Computed values

r2SCAN+rVV10 run on Al cluster of 5 atoms on β-Si3N4(10-10) carrying 4.5 NH2/nm² and 4.5 NH/nm², lowest flat-lying form (remark: the flat form isn't level) finished: shortest Al-Al distance within the cluster = 2.46 Å, shortest distance to a surface N atom = 1.99 Å, net Hirshfeld spin moment on the cluster = 0.8 μB, adhesion energy against the free cluster frozen in this shape (positive if bound) = 2.64 eV
r2SCAN on r2SCAN+rVV10 geometries run on Br_Se-substituted γ-InSe (R3m) at an Br fraction of 2% on the Se site, 3.4×10²⁰ cm⁻³, bulk layered crystal, periodic array of neutral dopants, site beside 3 In (in its layer's upper half, along z), at the undoped r2SCAN+rVV10 lattice, site symmetry 3m, no spin-orbit coupling (remark: not checked against measurements) finished: calculated band gap of the undoped host = 0.812 eV
DD-r2SCAN run on monoclinic HfO2 in P2_1/c, F_i–Ca_Hf complex, net spin 1 μB at charge -2 and 0 μB at charge -3, in a metastable form at charge -3 (remark: one charge is never the lowest (negative U); the host also self-traps holes; such values missed their lab check) finished: emission width at 0 K (hole capture at charge -3) = 0.55 eV
r2SCAN+rVV10 run on a-InGaZnO4 (6.9 OH/nm²), band of the In-O stretch of OH bonded to Al and In (mixed with the bend of OH bonded to Al and In; the lower in wavenumber of 2 such; one mode per cell) at the reacting site before the step O-H* + O-AlMe2* → (O)2AlMe* + CH4 (earlier: AlMe3 monomer binds at O-H and loses Me as CH4), 1.2 nm² cell (remark: one small patch, and a learned potential made the glass; noisy force constants; less sure, as it couples to atoms that were held) finished: share of the named motion in the band = 44 %
PBEsol on r2SCAN geometries run on TiC in Fm-3m, Os on Ti's site (remark: not checked against measurements) finished: solution energy (against bulk Os and bulk Ti) = 3.04 eV
harmonic transition-state theory on r2SCAN+rVV10//rev-vdW-DF2 run on elementary step SiH3Cl* → SiH3* + Cl* on Si-terminated MoSi2(112) (tetragonal phase) at an initial Cl* coverage of 8.1 nm⁻², 1.24 nm² cell (remark: the same calculation in rev-vdW-DF2 missed its lab check on clean surfaces' barriers; the layer has a lower arrangement that the search missed; the surface itself rearranges; may include a further rebuilding of the surface) finished: log10 of the reaction probability per collision from the gas (300 °C, if the layer doesn't block it) = -24.2
r2SCAN ΔSCF run on B1 N1 in F-43m, V_N–Be_B complex, charge 0, atom: Be with 3 N at 1.63 Å, part of the defect (remark: such values missed their lab check, which had only other elements; functionals differ on Be's initial-state shifts) finished: initial-state part of the Be 1s shift (relative to Be on B's site at charge -1) = 1.61 eV, final-state (screening) part of the Be 1s shift (relative to Be on B's site at charge -1) = -0.26 eV
r2SCAN with HSE06 band edges run on lead zirconium oxide (PbZrO3) in Pbam, point defect W_Pb, on the 4h site with 8 O neighbours at a mean 2.73 Å finished: zero phonon line (hole capture at charge +2) = 2.31 eV, relaxation energy (hole capture at charge +2) = 1.07 eV, mean phonon energy (hole capture at charge +2) = 59 meV, classical barrier to nonradiative capture (hole capture at charge +2) = 0.36 eV, emission width at 300 K (hole capture at charge +2) = 0.66 eV
r2SCAN on HSE06 geometries run on ordered Hf0.5Zr0.5O2 in Pc, Ti_Hf–C_O complex, polar orthorhombic phase, Hf and Zr in alternate (001) planes, charge -1, spin 1/2, on the O site with 2 Hf and 1 Zr at a mean 2.11 Å, about C1 symmetry, nucleus: Hf with 6 O at 2.04 to 2.27 Å and 1 C at 2.25 Å, 2.25 Å from the atom with the most spin (remark: this charge is never the stable one) finished: net spin on the atom (in its Voronoi cell) = 0.004 electrons
PBEsol on HSE06 geometries run on 4H-SiC in P6_3mc, Mg_Si–As_Si complex, 4H polytype, charge +1, spin 1, on the hexagonal site of Si and the quasi-cubic site of Si, about Cs symmetry, nucleus: Si with 4 C at 1.85 to 1.88 Å, 1.85 Å from the atom with the most spin, mean of 2 alike finished: net spin on the atom (in its Voronoi cell) = 0.009 electrons
PBEsol on r2SCAN geometries run on hafnium boride (HfB2) in P6/mmm, zinc diffusing by the vacancy mechanism, on Hf's site, paired with a vacancy of Hf (remark: the same calculation in r2SCAN missed its lab check; may not be converged with the cell's size; an upper bound) finished: activation energy of diffusion at a fixed vacancy concentration = 5.23 eV
r2SCAN+rVV10//rev-vdW-DF2 run on Al(C2H5)3* ⟶ Al(C2H5)2* + C2H5* on Al/Sc-terminated Al3Sc(111) with a prior C2H5 areal density of 5.2 per nm², 1.16 nm² cell (remark: the same calculation in rev-vdW-DF2 missed its lab check on clean surfaces' barriers; the layer rearranges into a higher form than its reference, and a lower one may exist) finished: activation barrier from the adsorbed reactant = 1.95 eV, energy of the transition state relative to the gas-phase reactant = 1.27 eV
DFT-r2SCAN run on a-InZnO (In:Zn = 1:2), O atom (bonded to 1 In and 2 Zn; 3.03 Å from the defect) at interstitial H (charge -1; as a hydroxyl; nearest metals Zn at 2.5 Å, Zn at 2.6 Å, Zn at 2.6 Å, In at 2.7 Å and In at 2.7 Å) (remark: such values missed their lab check; a learned potential made the glass; it may ionize in a larger cell; metals trap two of the electrons, and in HSE06 such forms are almost never as stable as charge +1; includes a lasting rearrangement of the glass) finished: quadrupole coupling C_Q of ¹⁷O = 3.52 MHz, field-gradient asymmetry η = 0.82
r2SCAN on HSE06 geometries run on aluminum nitride (AlN), Si_Al–Ca_Al complex, charge +1, spin 1/2, about C1 symmetry, nucleus: N with 3 Al at 1.90 to 1.94 Å and 1 Ca at 2.22 Å, with the most spin (remark: in a test radical the isotropic part was over 25% off the all-electron value) finished: isotropic ¹⁴N hyperfine coupling a = 42.5 MHz, axial ¹⁴N hyperfine coupling b (A∥ = a + 2b) = 33.6 MHz
DFT-HSE06 run on corundum (Al2O3), H_i–Zn_Al complex, net spin 2 μB at charge +2 and 1 μB at charge +1 (remark: it has rearranged away from the named sites; such values missed their lab check) finished: relaxation energy (charge +1, from the geometry of charge +2) = 1.30 eV
ωB97M-V/SMD//B3LYP-D4 with no outer waters run on [La(C2H7O7P2)(H2O)7]2+ in water, capped square antiprismatic, singlet, ligand bound by 2 phosphoryl O, protonated at alcohol O and phosphoryl O ×3; ligand, in any protonation state: 1-hydroxyethane-1,1-diphosphonate finished: Wiberg bond order from La to the ligand's phosphoryl O = 0.31, lowest Wiberg bond order from La to water = 0.22, highest Wiberg bond order from La to water = 0.25
DFT-PBEsol run on Co in P6_3/mmc, in uniaxial strain normal to (10-10), lateral lattice held (remark: past the first instability in PBEsol) finished: stiffness of the softest long-wavelength acoustic wave (at 15% tensile strain) = -24.2 GPa, stiffness of the softest long-wavelength acoustic wave (at 18% tensile strain) = -35.6 GPa, stiffness of the softest long-wavelength acoustic wave (at 21% tensile strain) = -36.1 GPa
transition-state theory on r2SCAN+rVV10 run on single copper adatom at an A-type step, with its square microfacet, on Au(111) (remark: this method missed its lab check on barriers) finished: rate per path of hopping along the step's foot (25 °C) = 580 s⁻¹, rate per path of hopping along the step's foot (100 °C) = 57000 s⁻¹, rate per path of hopping along the step's foot (250 °C) = 1.1e+07 s⁻¹, rate per path of hopping along the step's foot (400 °C) = 1.9e+08 s⁻¹
r2SCAN ΔSCF on r2SCAN+rVV10 geometries run on (0001)-oriented hexagonal La2O3 with a hydroxylated surface carrying 10.0 OH sites per nm², C atom (in C6H16N2Zr; bonded to 3 H and N; one of 2 alike) of the adsorbed product of the step O-H* + O-Zr(NEtMe)3* → (O)2Zr(NEtMe)2* + HNEtMe (earlier: Zr(NEtMe)4 binds at O-H and loses NEtMe as HNEtMe), coverage 0.83 per nm² (remark: not checked against measurements; one of several forms of this termination; the surface is metastable, as it has a lower form; the product may have lower forms; a little less sure, as it converged slowly) finished: core-level C 1s binding-energy shift (relative to C bonded to 3 H and N in gaseous Zr(NEtMe)4, a mean over 4 such atoms) = -1.74 eV, final-state (screening) part of the C 1s shift (relative to C bonded to 3 H and N in gaseous Zr(NEtMe)4, a mean over 4 such atoms) = -0.77 eV
r2SCAN molecular dynamics run on monolayer MoS2 with an areal density of 8.6 nm⁻² of F substituted on the S sublattice, recoil ejection of MoF from the surface, kick along the outward normal to the group MoF as a whole with ligands that it shared with its neighbours, which has 3 Mo-S, 2 Mo-F and 2 F-Mo bonds to the surface and whose Mo lies 1.90 Å below the highest atom, 1.40 nm² cell at 0 K (remark: not checked against measurements) finished: outward kinetic energy left to the MoF2 once it has escaped (estimated after a recoil of 10.65 eV) = 0.64 eV, outward kinetic energy left to the MoF2 once it has escaped (estimated after a recoil of 11 eV) = 1.20 eV, outward kinetic energy left to the MoF2 once it has escaped (estimated after a recoil of 11.73 eV) = 2.05 eV, outward kinetic energy left to the MoF2 once it has escaped (estimated after a recoil of 13.74 eV) = 2.78 eV
DFT-r2SCAN run on Si replacing In near the interface of an amorphous HfO2 layer on amorphous In3GaZn2O8, 0.4 Å into the amorphous In3GaZn2O8 from interface 2, at a site bonded to 6 O (remark: one site in one model; shallow levels aren't counted; includes a wider rearrangement of the stack) finished: stable charge across the gap of amorphous In3GaZn2O8 = 1 e
r2SCAN+rVV10 run on GaN (10-10) face with all top gallium sites singly occupied by NH2 and all top nitrogen sites singly occupied by hydrogen, Cl atom (bonded to Hf; accepting an H bond from N; one of 2 alike) of intact adsorbed HfCl4, coverage 1.01 per nm² finished: bond length Cl-Hf = 2.45 Å, hydrogen-bond length from H to its acceptor (accepted from N) = 2.46 Å, height above the adsorbate-free surface's top heavy atom = 1.4 Å
r2SCAN-D4/SMD//B3LYP-D4 run on the aqueous reaction S(O)2(OH)(OOH) + SiH(SiH3)2(OSiH3) → H2SO4 + SiH(SiH3)(OSiH3)2, undissociated molecules at 1 mol/L in pure water, no explicit solvent (remark: checked against only a few measurements) finished: Gibbs energy of reaction at 25 °C = -529.8 kJ/mol
DFT-r2SCAN run on oxygen interstitial near the heterointerface of an amorphous ZrO2 film on amorphous Al2O3, 4.9 Å into the amorphous Al2O3 from interface 1, bonded to 2 Al + 1 O at charge +2, bonded to 4 Al at charge -2, Fermi level at the VBM of amorphous ZrO2, against O2 molecules (remark: one site in one model; includes a wider rearrangement of the stack; not converged with the cell's size; not checked against measurements) finished: formation energy (charge -1) = 2.17 eV
optB88-vdW//rev-vdW-DF2 run on the reaction Si3H8* → SiH3SiHSiH3* + H* on Ni/Si-terminated NiSi(111) precovered with 6.9 Cl per nm², 1.16 nm² cell (remark: the same calculation in rev-vdW-DF2 missed its lab check on clean surfaces' barriers; no saddle was found on the path) finished: energy of the proposed path's top relative to the gas-phase reactant = 0.37 eV
PBEsol ΔSCF on HSE06 geometries run on m-HfO2(001)/a-SiO2 heterostructure, O atom (bonded to 1 H at 0.97 Å and 2 Hf at 2.03 to 2.18 Å; bonded to the added H; 0.1 Å into the monoclinic HfO2 from the interface) at an O vacancy with added 2 H (charge +4; 0.5 Å into the amorphous SiO2 from the interface) in a stack (remark: atoms' shifts narrowly missed their lab check; one small model of the interface; atoms move off their sites; the passivant doesn't stay bonded at the defect) finished: core-level O 1s binding-energy shift (relative to the mean line inside the monoclinic HfO2 without the defect) = 2.68 eV, initial-state part of the O 1s shift (relative to the mean line inside the monoclinic HfO2 without the defect) = 1.79 eV, final-state (screening) part of the O 1s shift (relative to the mean line inside the monoclinic HfO2 without the defect) = 0.89 eV
B3LYP-D4/C-PCM with 12 explicit outer waters run on [Bi(C2O4)(OH)(H2O)3] dissolved in water, pentagonal pyramidal, singlet, ligand bound by 2 carboxyl O; ligand, in any protonation state: oxalate finished: mean bond length from Bi to the ligand's carboxyl O = 2.407 Å, mean bond length from Bi to hydroxide = 2.144 Å, mean bond length from Bi to water = 2.525 Å, number of hydrogen bonds donated to the outer waters = 6, number of hydrogen bonds accepted from the outer waters = 5
binary-encounter-Bethe (BEB) theory on G0W0 levels//ωB97X-D3(BJ) run on gaseous SiMe(OH)3, name: trihydroxy(methyl)silane (remark: this method missed its lab check) finished: peak total electron-impact ionization cross section = 11.7 Å²
DFT-r2SCAN run on hexagonal GeO2, Si_Ge–F_O complex, charge +1, C1 symmetry, local vibrational mode: the 7th highest of 9, in a phonon gap finished: share of the mode's kinetic energy (on a nearby O) = 0.19, share of the mode's kinetic energy (on a Ge 3.18 Å from the defect's F) = 0.13, share of the mode's kinetic energy (on an O 1.62 Å from the defect's Si, the highest in share of 3 such) = 0.10, share of the mode's kinetic energy (on a nearby Ge) = 0.10, share of the mode's kinetic energy (on an O 1.62 Å from the defect's Si, the 2nd highest in share of 3 such) = 0.08, share of the mode's kinetic energy (on the defect's Si) = 0.08
HSE06 on r2SCAN geometries run on a-GaZnO (Ga:Zn = 5:1), Ga atom (bonded to 4 O; 3.69 Å from the defect) at interstitial H (charge -1; as a hydroxyl; nearest metals Ga at 2.5 Å, Ga at 2.8 Å, Ga at 2.8 Å, Ga at 2.8 Å and Zn at 3.2 Å) (remark: such values missed their lab check; a learned potential made the glass; metals trap two of the electrons) finished: quadrupole coupling C_Q of ⁷¹Ga = 27.3 MHz
DFT-HSE06 run on an O vacancy near the interface of Al2O3 on Si(001), 6.7 Å into the amorphous Al2O3 from interface 2, the lower (001) face of Si against Al2O3, at a site bonded to 3 Al (remark: one site in one model; this method missed its lab check; includes rebonding) finished: mass-weighted displacement ΔQ between the charge states (+1/0) = 7.2 amu^½ Å
PBE0-D3(BJ)/SMD//B3LYP-D4 with no outer waters and a literature proton hydration energy run on the aqueous equilibrium [Y(C4H4O6)(H2O)5]⁺ + H2O ⇌ [Y(C4H3O6)(H2O)6] + H⁺, ligand, in any protonation state: L-tartrate (remark: the same calculation in ωB97M-V/SMD missed its lab check; the method's mean absolute error on like measurements is 4.1 log units) finished: pKa at 25 °C = 13.2